Compound  Space group  System  Method  Density of states within about 0.4 eV of the Fermi level [states/eV per atom]
AgAl  C2/m  neutral Al vacancy (next to 4 Ag and 8 Al), 24-atom cell  r2SCAN  0.288
ScPtZn  Cmcm  -  r2SCAN+SOC  0.450